Simulation summary

Ca<sub>6</sub>SnPbNF (space group F-43m, No. 216) was studied in B3LYP, where its calculated band gap equals 1.07 eV.
Within DFT-r2SCAN, V<sub>2</sub>MoPd (space group P4/nmm, No. 129) is found to have a calculated band gap of 0.00 eV.